Computed values

Crystal; Case; Method; Remark; Result
GaAs (F-43m) with C replacing 3.7% of the As atoms (8.1×10²⁰ cm⁻³); regularly spaced neutral dopants, constrained to the pristine r2SCAN cell, no SO coupling; TASK on r2SCAN geometries; the same calculation in HSE06 missed its lab check; "calculated change in the band gap (undoped host with as many holes in jellium) 0.009 eV; rise of the absorption edge (undoped host with as many holes in jellium) 0.473 eV; optical effective mass (undoped host with as many holes in jellium) 0.406 m_e; unscreened plasma energy (undoped host with as many holes in jellium) 1.66 eV"
hexagonal ZnO (P63mc) with Zr substituting for 2.78% of the Zn atoms (1.2×10²¹ cm⁻³); regularly spaced neutral dopants, constrained to the pristine r2SCAN cell, no SO coupling; TASK on r2SCAN geometries; the same calculation in HSE06 missed its lab check; "calculated change in the band gap (undoped host with as many electrons in jellium) -0.130 eV; rise of the absorption edge (undoped host with as many electrons in jellium) 1.732 eV; optical effective mass (undoped host with as many electrons in jellium) 0.540 m_e; unscreened plasma energy (undoped host with as many electrons in jellium) 2.45 eV"
hexagonal ZnO (P63mc) with In substituting for 2.78% of the Zn atoms (1.2×10²¹ cm⁻³); regularly spaced neutral dopants, constrained to the pristine r2SCAN cell, no SO coupling; r²SCAN; the same calculation in HSE06 missed its lab check; "calculated change in the band gap (undoped host with as many electrons in jellium) -0.025 eV; rise of the absorption edge (undoped host with as many electrons in jellium) 1.335 eV; optical effective mass (undoped host with as many electrons in jellium) 0.469 m_e; unscreened plasma energy (undoped host with as many electrons in jellium) 1.86 eV"
InP (F-43m) with Mg replacing 3.12% of the In atoms (6.1×10²⁰ cm⁻³); neutral dopant repeated periodically, cell clamped at the dopant-free r2SCAN+rVV10 lattice, SO coupling ignored; LAK on r2SCAN geometries; the same calculation in HSE06 missed its lab check; "calculated change in the band gap (undoped host with as many holes in jellium) 0.009 eV; rise of the absorption edge (undoped host with as many holes in jellium) 0.324 eV; optical effective mass (undoped host with as many holes in jellium) 0.554 m_e; unscreened plasma energy (undoped host with as many holes in jellium) 1.24 eV"
SiGe (F-43m) with 6.25% of the Si atoms replaced by B (1.5×10²¹ cm⁻³); periodically doped ordered alloy, neutral impurities, r2SCAN cell parameters from before doping, excluding SOC; r²SCAN; the same calculation in HSE06 missed its lab check; "calculated change in the band gap (undoped host with as many holes in jellium) 0.032 eV; optical effective mass (undoped host with as many holes in jellium) 0.349 m_e; unscreened plasma energy (undoped host with as many holes in jellium) 2.41 eV"
GaAs (F-43m) with Zn replacing 3.12% of the Ga atoms (6.9×10²⁰ cm⁻³); regularly spaced neutral dopants, constrained to the pristine r2SCAN cell, no SO coupling; TASK on r2SCAN geometries; the same calculation in HSE06 missed its lab check; "calculated change in the band gap (undoped host with as many holes in jellium) 0.009 eV; rise of the absorption edge (undoped host with as many holes in jellium) 0.429 eV; optical effective mass (undoped host with as many holes in jellium) 0.402 m_e; unscreened plasma energy (undoped host with as many holes in jellium) 1.54 eV"
SnO2 (P42/mnm) doped on the Sn site at an atomic ratio P/(P+Sn) of 6.25% (1.7×10²¹ cm⁻³); regularly spaced neutral dopants, constrained to the pristine r2SCAN cell, no SO coupling; LAK on r2SCAN geometries; the same calculation in HSE06 missed its lab check; "calculated change in the band gap (undoped host with as many electrons in jellium) -0.004 eV; rise of the absorption edge (undoped host with as many electrons in jellium) 1.777 eV; optical effective mass (undoped host with as many electrons in jellium) 0.453 m_e; unscreened plasma energy (undoped host with as many electrons in jellium) 2.29 eV"
Al-doped Ge (Fd-3m, 3.4×10²⁰ cm⁻³, 0.781 at.% substitutional Al); neutral dopants in a periodic supercell, undoped r2SCAN lattice parameters, without SOC, CBM taken at L; TASK on r2SCAN geometries; "the same calculation in HSE06 missed its lab check; the band edge that is followed isn't the host's outermost in this method"; calculated change in the band gap (undoped host with as many holes in jellium) 0.004 eV
InP (F-43m) with C replacing 3.12% of the P atoms (6.1×10²⁰ cm⁻³); neutral dopant repeated periodically, cell clamped at the dopant-free r2SCAN+rVV10 lattice, SO coupling ignored; TASK on r2SCAN geometries; the same calculation in HSE06 missed its lab check; "calculated change in the band gap (undoped host with as many holes in jellium) 0.015 eV; rise of the absorption edge (undoped host with as many holes in jellium) 0.343 eV; optical effective mass (undoped host with as many holes in jellium) 0.500 m_e; unscreened plasma energy (undoped host with as many holes in jellium) 1.30 eV"
Te-doped Ge (Fd-3m, 6.8×10²⁰ cm⁻³, 1.56 at.% substitutional Te); neutral dopants in a periodic supercell, undoped r2SCAN lattice parameters, without SOC, CBM taken at L; HSE06 on r2SCAN geometries; "this method missed its lab check; the band edge that is followed isn't the host's outermost in this method"; calculated change in the band gap (undoped host with as many electrons in jellium) -0.056 eV
hexagonal MoSe2 (2H, P63/mmc) with 12.5% Re occupancy of the Mo site (2.0×10²¹ Re atoms/cm³); layered bulk, neutral dopants in a periodic supercell, undoped r2SCAN+rVV10 lattice parameters, without SOC; TASK on r2SCAN+rVV10 geometries; the same calculation in HSE06 missed its lab check; calculated change in the band gap (undoped host with as many electrons in jellium) -0.021 eV
ZnO (P63mc) with In on 6.25% of the Zn sites (2.6×10²¹ cm⁻³); periodic array of neutral dopants, at the undoped r2SCAN lattice, no spin-orbit coupling; r²SCAN; the same calculation in HSE06 missed its lab check; "calculated change in the band gap (undoped host with as many electrons in jellium) -0.057 eV; rise of the absorption edge (undoped host with as many electrons in jellium) 1.958 eV; optical effective mass (undoped host with as many electrons in jellium) 0.583 m_e; unscreened plasma energy (undoped host with as many electrons in jellium) 2.50 eV"
Fd-3m diamond containing 2.8×10²¹ cm⁻³ of substitutional B (1.56% of all C sites); regularly spaced neutral dopants, constrained to the pristine r2SCAN cell, no SO coupling; r²SCAN; the same calculation in HSE06 missed its lab check; "calculated change in the band gap (undoped host with as many holes in jellium) 0.026 eV; optical effective mass (undoped host with as many holes in jellium) 0.518 m_e; unscreened plasma energy (undoped host with as many holes in jellium) 2.71 eV"
Si:Sb (Fd-3m, 3.12 at.% substitutional, N_Sb = 1.5×10²¹ cm⁻³); regularly spaced neutral dopants, constrained to the pristine r2SCAN cell, no SO coupling; r²SCAN; the same calculation in HSE06 missed its lab check; "calculated change in the band gap (undoped host with as many electrons in jellium) -0.016 eV; optical effective mass (undoped host with as many electrons in jellium) 0.368 m_e; unscreened plasma energy (undoped host with as many electrons in jellium) 2.41 eV"
hexagonal GaN (P63mc) with Sn substituting for 6.25% of the Ga atoms (2.7×10²¹ cm⁻³); regularly spaced neutral dopants, constrained to the pristine r2SCAN cell, no SO coupling; r²SCAN; the same calculation in HSE06 missed its lab check; "calculated change in the band gap (undoped host with as many electrons in jellium) -0.053 eV; rise of the absorption edge (undoped host with as many electrons in jellium) 2.169 eV; optical effective mass (undoped host with as many electrons in jellium) 0.637 m_e; unscreened plasma energy (undoped host with as many electrons in jellium) 2.44 eV"
2H-MoS2 (P63/mmc) with Nb on 2% of the Mo sites (3.7×10²⁰ cm⁻³); bulk layered crystal, periodic array of neutral dopants, at the undoped r2SCAN+rVV10 lattice, no spin-orbit coupling; r2SCAN on r2SCAN+rVV10 geometries; the same calculation in HSE06 missed its lab check; "calculated change in the band gap (undoped host with as many holes in jellium) 0.004 eV; optical effective mass (undoped host with as many holes in jellium) 0.787 m_e; unscreened plasma energy (undoped host with as many holes in jellium) 0.804 eV"
InAs (F-43m) with Se on 1.56% of the As sites (2.8×10²⁰ cm⁻³); periodic array of neutral dopants, at the undoped r2SCAN+rVV10 lattice, no spin-orbit coupling; r²SCAN; the same calculation in HSE06 missed its lab check; calculated change in the band gap (undoped host with as many electrons in jellium) -0.004 eV
SiGe (F-43m) with B replacing 1.56% of the Si atoms (3.7×10²⁰ cm⁻³); periodically doped ordered alloy, neutral impurities, r2SCAN cell parameters from before doping, excluding SOC; LAK on r2SCAN geometries; the same calculation in HSE06 missed its lab check; "calculated change in the band gap (undoped host with as many holes in jellium) 0.007 eV; optical effective mass (undoped host with as many holes in jellium) 0.314 m_e; unscreened plasma energy (undoped host with as many holes in jellium) 1.27 eV"
ZnO (P63mc) with Zr on 1.39% of the Zn sites (5.9×10²⁰ cm⁻³); periodic array of neutral dopants, at the undoped r2SCAN lattice, no spin-orbit coupling; TASK on r2SCAN geometries; the same calculation in HSE06 missed its lab check; "calculated change in the band gap (undoped host with as many electrons in jellium) -0.061 eV; rise of the absorption edge (undoped host with as many electrons in jellium) 1.230 eV; optical effective mass (undoped host with as many electrons in jellium) 0.458 m_e; unscreened plasma energy (undoped host with as many electrons in jellium) 1.88 eV"
InP (F-43m) with Si on 3.7% of the P sites (7.3×10²⁰ cm⁻³); periodic array of neutral dopants, at the undoped r2SCAN+rVV10 lattice, no spin-orbit coupling; r²SCAN; the same calculation in HSE06 missed its lab check; "calculated change in the band gap (undoped host with as many holes in jellium) 0.014 eV; rise of the absorption edge (undoped host with as many holes in jellium) 0.373 eV; optical effective mass (undoped host with as many holes in jellium) 0.520 m_e; unscreened plasma energy (undoped host with as many holes in jellium) 1.39 eV"
InAs (F-43m) with Ge replacing 3.7% of the As atoms (6.6×10²⁰ cm⁻³); neutral dopant repeated periodically, cell clamped at the dopant-free r2SCAN+rVV10 lattice, SO coupling ignored; TASK on r2SCAN geometries; the same calculation in HSE06 missed its lab check; "calculated change in the band gap (undoped host with as many holes in jellium) 0.014 eV; rise of the absorption edge (undoped host with as many holes in jellium) 0.416 eV; optical effective mass (undoped host with as many holes in jellium) 0.467 m_e; unscreened plasma energy (undoped host with as many holes in jellium) 1.39 eV"
InGaZnO4 (R3m) with Sb on 11.1% of the Zn sites (1.4×10²¹ cm⁻³); crystal with Ga and Zn in separate layers, periodic array of neutral dopants, at the undoped r2SCAN lattice, no spin-orbit coupling; HSE06 on r2SCAN geometries; this method missed its lab check; "calculated change in the band gap (undoped host with as many electrons in jellium) -0.130 eV; rise of the absorption edge (undoped host with as many electrons in jellium) 1.257 eV; optical effective mass (undoped host with as many electrons in jellium) 0.443 m_e; unscreened plasma energy (undoped host with as many electrons in jellium) 2.06 eV"
ZnO (P63mc) with Al on 6.25% of the Zn sites (2.6×10²¹ cm⁻³); periodic array of neutral dopants, at the undoped r2SCAN lattice, no spin-orbit coupling; LAK on r2SCAN geometries; the same calculation in HSE06 missed its lab check; "calculated change in the band gap (undoped host with as many electrons in jellium) -0.026 eV; rise of the absorption edge (undoped host with as many electrons in jellium) 1.948 eV; optical effective mass (undoped host with as many electrons in jellium) 0.579 m_e; unscreened plasma energy (undoped host with as many electrons in jellium) 2.51 eV"
GaN:S (P6₃mc) with [S] = 6.1×10²⁰ cm⁻³ (1.39% of N sites); regularly spaced neutral dopants, constrained to the pristine r2SCAN cell, no SO coupling; r²SCAN; the same calculation in HSE06 missed its lab check; "calculated change in the band gap (undoped host with as many electrons in jellium) -0.012 eV; rise of the absorption edge (undoped host with as many electrons in jellium) 1.079 eV; optical effective mass (undoped host with as many electrons in jellium) 0.370 m_e; unscreened plasma energy (undoped host with as many electrons in jellium) 1.51 eV"